compound, symmetry, method, result
Hf2MoAl3, R-3m, r²SCAN, K_0 147 GPa
RhPt5Zn6, P2/m, r²SCAN, ΔH_f -0.60 eV atom⁻¹
Hf2Ni9As, P4/mmm, r²SCAN, Ni–As nearest-neighbor distance 2.50 angstrom; nearest-neighbour Ni–Ni distance 2.50 angstrom; Hf–Ni nearest-neighbor distance 2.59 angstrom
Y2RhIrB2N2, P-4m2, r²SCAN, B–N nearest-neighbor distance 1.49 angstrom; Ir–B nearest-neighbor distance 2.19 angstrom; Rh–B nearest-neighbor distance 2.19 angstrom; Y–N nearest-neighbor distance 2.28 angstrom
Sr2Cu2SbAs, P-6m2, r²SCAN, fraction of incident sunlight absorbed by an opaque specimen 59 %; light transmittance τ_v of a 10 nm layer 20 %; spectral width of the indefinite-permittivity range 0.00 eV; interband ε_2 averaged over 800–2500 nm 1.1
Y4PdZn3, P4/mmm, r²SCAN, yttrium 4d density of states at the Fermi energy per eV per yttrium atom 1.06; palladium 4d density of states at the Fermi energy per eV per palladium atom 0.12; zinc 3d density of states at the Fermi energy per eV per zinc atom 0.020
Hg3TeS2F6, P-3m1, r2SCAN+rVV10, ΔH_f -1.39 eV atom⁻¹
Cs2KPdF6, I4/mmm, r²SCAN, energy above the convex hull 0.0 meV per atom; E_coh per atom 3.66 eV atom⁻¹; mass density 4.56 g/cm3